DFT results

AgAlSSe [Cc], (010)-plane biaxial strain: -0.75% by MACE-MPA-0 (machine-learned potential) -> energy difference ΔE with respect to the unstrained lattice 0.647 meV per atom, mean in-plane stress σ∥ (positive = tensile) -0.583 GPa
PtNi3AuZn3 [P-4m2], (100)-plane biaxial strain: -1.6% by PET-OMat-S (machine-learned potential) -> energy difference ΔE with respect to the unstrained lattice 3.585 meV per atom, mean in-plane stress σ∥ (positive = tensile) -2.768 GPa
GeSi5N8 [Pm], +3% biaxial strain in the (010) plane by GFN1-xTB (tight binding) -> energy difference ΔE with respect to the unstrained lattice 23.84 meV per atom, mean in-plane stress σ∥ (positive = tensile) 10.65 GPa
marcasite FeS2 [Pnnm], +2% biaxial strain in the (001) plane, other dimensions held by PET-OMAD-S (machine-learned potential) -> energy difference ΔE with respect to the unstrained lattice 12.93 meV per atom, mean in-plane stress σ∥ (positive = tensile) 7.570 GPa
Ruddlesden-Popper Ba2ZrO4, uniaxial ε_[110] = +3%, ε⊥ = 0 by rigid-ion Morse (force field) -> energy difference ΔE with respect to the unstrained lattice 9.655 meV per atom, applied uniaxial stress (σ > 0 for tension) 5.840 GPa
Ti3VC2N2 [R3m], -4.5% biaxial strain in the (0001) plane by GFN1-xTB (tight binding) -> energy difference ΔE with respect to the unstrained lattice 59.57 meV per atom, mean in-plane stress σ∥ (positive = tensile) -24.86 GPa
Mg2ZnO3 [P-3m1], (0001)-plane biaxial strain: -1.2% by r²SCAN -> energy difference ΔE with respect to the unstrained lattice 3.383 meV per atom, mean in-plane stress σ∥ (positive = tensile) -4.912 GPa
Cd6S3Se2Te [P31m], uniaxial strain ε = -1.5% along [1-100] by LDA -> energy difference ΔE with respect to the unstrained lattice 0.917 meV per atom, applied uniaxial stress (σ > 0 for tension) -0.730 GPa